PBEsol predicts that tetragonal HfRhCuSi₂ in I4̄m2 has a basal-plane ρλ of 16.98 10⁻¹⁶ Ω m², a product of resistivity and electron mean free path along the c direction of 16.23 10⁻¹⁶ Ω m², a Poisson's ratio from the Hill-averaged bulk and shear moduli of 0.338, a polycrystalline longitudinal sound velocity of 5.451 km/s, a polycrystalline transverse sound velocity of 2.697 km/s and a Debye temperature ΘD from the average sound velocity of 371.0 K.
r2SCAN gives tetragonal Zr₂AlIn in I4/mmm a basal-plane ρλ of 11.21 10⁻¹⁶ Ω m² and a product of resistivity and electron mean free path along the c direction of 19.80 10⁻¹⁶ Ω m².
PBEsol predicts that trigonal Pt₂Rh in P3̄m1 has a basal-plane ρλ of 3.520 10⁻¹⁶ Ω m² and a product of resistivity and electron mean free path along the c direction of 3.768 10⁻¹⁶ Ω m².
PBEsol gives tetragonal NbZn₂Mg in P4/mmm (constrained to the NbZn₂Al lattice) a basal-plane ρλ of 13.12 10⁻¹⁶ Ω m² and a product of resistivity and electron mean free path along the c direction of 19.07 10⁻¹⁶ Ω m².
PBEsol predicts that tetragonal Ca₅Ga in P4/mmm has a basal-plane ρλ of 25.11 10⁻¹⁶ Ω m², a product of resistivity and electron mean free path along the c direction of 23.01 10⁻¹⁶ Ω m², a Poisson's ratio from the Hill-averaged bulk and shear moduli of 0.231, a polycrystalline longitudinal sound velocity of 4.413 km/s, a polycrystalline transverse sound velocity of 2.609 km/s and a Debye temperature ΘD from the average sound velocity of 264.1 K.
r2SCAN gives HfW3 in P4/mmm a basal-plane ρλ of 6.350 10⁻¹⁶ Ω m² and a product of resistivity and electron mean free path along the c direction of 7.195 10⁻¹⁶ Ω m².
PBEsol gives trigonal LaSc₂NO₂ in P3̄m1 a basal-plane ρλ of 16.63 10⁻¹⁶ Ω m², a product of resistivity and electron mean free path along the c direction of 25.71 10⁻¹⁶ Ω m², a Poisson's ratio from the Hill-averaged bulk and shear moduli of 0.222, a polycrystalline longitudinal sound velocity of 7.466 km/s, a polycrystalline transverse sound velocity of 4.466 km/s and a Debye temperature ΘD from the average sound velocity of 633.1 K.
PBEsol predicts that rhombohedral Nb₂AsP in R3m has a basal-plane ρλ of 10.47 10⁻¹⁶ Ω m², a Poisson's ratio from the Hill-averaged bulk and shear moduli of 0.316, a polycrystalline longitudinal sound velocity of 6.086 km/s, a polycrystalline transverse sound velocity of 3.159 km/s and a Debye temperature ΘD from the average sound velocity of 412.4 K.
PBEsol gives tetragonal CaMgSi₂Al in I4̄m2 a basal-plane ρλ of 21.29 10⁻¹⁶ Ω m², a product of resistivity and electron mean free path along the c direction of 8.544 10⁻¹⁶ Ω m², a Poisson's ratio from the Hill-averaged bulk and shear moduli of 0.350, a polycrystalline longitudinal sound velocity of 6.130 km/s, a polycrystalline transverse sound velocity of 2.946 km/s and a Debye temperature ΘD from the average sound velocity of 365.7 K.
r2SCAN predicts that tetragonal V₂ZnCu in P4mm (constrained to the V₂AuCu lattice) has a basal-plane ρλ of 5.971 10⁻¹⁶ Ω m² and a product of resistivity and electron mean free path along the c direction of 23.84 10⁻¹⁶ Ω m².
r2SCAN gives rhombohedral SnB in R3m a basal-plane ρλ of 9.525 10⁻¹⁶ Ω m² and a product of resistivity and electron mean free path along the c direction of 21.68 10⁻¹⁶ Ω m².
PBEsol gives Rh in P63/mmc (+1% biaxial strain in the (0001) plane) a basal-plane ρλ of 4.286 10⁻¹⁶ Ω m², a product of resistivity and electron mean free path along the c direction of 3.556 10⁻¹⁶ Ω m², an E(ε) − E(0) of 5.092 meV per atom and a mean biaxial stress (tension positive) of 5.580 GPa.
r2SCAN gives fcc Ir in Fm-3m (-2.25% uniaxial strain along [111], other dimensions held) a basal-plane ρλ of 3.640 10⁻¹⁶ Ω m², a product of resistivity and electron mean free path along the c direction of 3.800 10⁻¹⁶ Ω m², an E(ε) − E(0) of 17.28 meV per atom and an applied uniaxial stress (σ > 0 for tension) of -18.11 GPa.
r2SCAN gives Ru2Pt in I4/mmm a basal-plane ρλ of 4.420 10⁻¹⁶ Ω m² and a product of resistivity and electron mean free path along the c direction of 10.39 10⁻¹⁶ Ω m².
PBEsol gives tetragonal MgVRh₂ in P4/mmm a basal-plane ρλ of 8.059 10⁻¹⁶ Ω m² and a product of resistivity and electron mean free path along the c direction of 6.356 10⁻¹⁶ Ω m².
r2SCAN gives hexagonal LaSc₃ in P6̄m2 a basal-plane ρλ of 16.15 10⁻¹⁶ Ω m² and a product of resistivity and electron mean free path along the c direction of 13.11 10⁻¹⁶ Ω m².